First-principles data

crystal, system, functional, remark, result
short-circuited Ru(0001)/Hf0.5Zr0.5O2(111)/Ru(0001) capacitor with a polar Pca2_1 film, "6 cation planes thick, ordered alloy, hcp Ru strained to fit the film, abrupt single-domain model, polarization counted from cubic fluorite, with In in place of all the outermost cations and 1/2 O removed for each outermost cation at its top interface, polarized away from the top interface, planes counted from the interface that the polarization points away from", r²SCAN+rVV10, not checked against measurements, layer-resolved out-of-plane cation–anion polar shift (cation layer 2) 0.12 angstrom; layer-resolved out-of-plane cation–anion polar shift (cation layer 3) 0.14 angstrom; layer-resolved out-of-plane cation–anion polar shift (cation layer 4) 0.15 angstrom; layer-resolved out-of-plane cation–anion polar shift (cation layer 5) 0.14 angstrom; layer-resolved out-of-plane cation–anion polar shift (cation layer 6) 0.19 angstrom
short-circuited TiB2(0001)/HfO2(001)/TiB2(0001) capacitor with a polar Pca2_1 film and Ti-terminated electrodes, "8 cation monolayers, AlB2-structured TiB2 epitaxially strained to the film, atomically sharp interfaces, single domain, P measured from cubic fluorite, layers counted from the interface P points away from", r²SCAN+rVV10, not checked against measurements, layer-resolved out-of-plane cation–anion polar shift (cation layer 2) 0.26 angstrom; layer-resolved out-of-plane cation–anion polar shift (cation layer 3) 0.27 angstrom; layer-resolved out-of-plane cation–anion polar shift (cation layer 4) 0.27 angstrom; layer-resolved out-of-plane cation–anion polar shift (cation layer 5) 0.27 angstrom; layer-resolved out-of-plane cation–anion polar shift (cation layer 6) 0.27 angstrom; layer-resolved out-of-plane cation–anion polar shift (cation layer 7) 0.26 angstrom